First-principles data

G₀W₀@r2SCAN run on Li2ZnSi in P63/mmc finished: excited-electron lifetime at 2 eV from one-shot GW = 10.0 fs, G0W0 electron inelastic mean free path at 2 eV = 7.3 nm, G0W0 electron inelastic mean free path at 5 eV = 2.4 nm, G0W0 quasiparticle lifetime of holes 2 eV below the Fermi level = 6.9 fs, G0W0 hole inelastic mean free path at 2 eV = 4.9 nm
G₀W₀@r2SCAN run on Hf5N2 in C2/c finished: excited-electron lifetime at 2 eV from one-shot GW = 4.7 fs, G0W0 electron inelastic mean free path at 2 eV = 1.1 nm, G0W0 electron inelastic mean free path at 5 eV = 0.4 nm, G0W0 quasiparticle lifetime of holes 2 eV below the Fermi level = 2.8 fs, G0W0 hole inelastic mean free path at 2 eV = 0.62 nm
G₀W₀@r2SCAN run on Sc3As2Se in Immm finished: excited-electron lifetime at 2 eV from one-shot GW = 3.8 fs, G0W0 electron inelastic mean free path at 2 eV = 0.8 nm, G0W0 electron inelastic mean free path at 5 eV = 0.7 nm, G0W0 quasiparticle lifetime of holes 2 eV below the Fermi level = 16.4 fs, G0W0 hole inelastic mean free path at 2 eV = 6.7 nm
G₀W₀@r2SCAN run on spinel CuRh2S4 in Fd-3m finished: excited-electron lifetime at 2 eV from one-shot GW = 5.1 fs, G0W0 electron inelastic mean free path at 2 eV = 1.8 nm, G0W0 electron inelastic mean free path at 5 eV = 2.69 nm, G0W0 quasiparticle lifetime of holes 2 eV below the Fermi level = 2.1 fs, G0W0 hole inelastic mean free path at 2 eV = 0.3 nm
G₀W₀@r2SCAN run on CaSn2Sb2 in R-3m, start: r²SCAN finished: excited-electron lifetime at 2 eV from one-shot GW = 18.5 fs, G0W0 electron inelastic mean free path at 2 eV = 8.6 nm, G0W0 quasiparticle lifetime of holes 2 eV below the Fermi level = 23.2 fs, G0W0 hole inelastic mean free path at 2 eV = 11.4 nm, G0W0 electron inelastic mean free path at 5 eV = 1.4 nm
G₀W₀@r2SCAN run on CuAsTe in Pnma finished: excited-electron lifetime at 2 eV from one-shot GW = 8.3 fs, G0W0 electron inelastic mean free path at 2 eV = 2.7 nm, G0W0 electron inelastic mean free path at 5 eV = 1.55 nm, G0W0 quasiparticle lifetime of holes 2 eV below the Fermi level = 6.0 fs, G0W0 hole inelastic mean free path at 2 eV = 1.6 nm
G₀W₀@r2SCAN run on Zr4CN in I4_1md finished: excited-electron lifetime at 2 eV from one-shot GW = 5.5 fs, G0W0 electron inelastic mean free path at 2 eV = 1.6 nm, G0W0 electron inelastic mean free path at 5 eV = 0.4 nm, G0W0 quasiparticle lifetime of holes 2 eV below the Fermi level = 3.6 fs, G0W0 hole inelastic mean free path at 2 eV = 0.9 nm
G₀W₀@r2SCAN run on Heusler Pd2HfSn in Fm-3m finished: excited-electron lifetime at 2 eV from one-shot GW = 8.0 fs, G0W0 electron inelastic mean free path at 2 eV = 2.9 nm, G0W0 electron inelastic mean free path at 5 eV = 1.0 nm, G0W0 quasiparticle lifetime of holes 2 eV below the Fermi level = 5.2 fs, G0W0 hole inelastic mean free path at 2 eV = 2.5 nm